DFT results

We ran HISS on an O vacancy in amorphous InGaZnO4 (cooled at 270 K/ps) (168-atom sample no. 5, Fermi level at the conduction band minimum, against ½O2) (remark: a learned potential made the glass; not checked against measurements; the highest saddle's energy is only estimated; corrected for the glass's own relaxation; a lower path may be missing) and found that its sum of the lowest formation energy and the long-range migration barrier, charge +2 is 4.50 eV.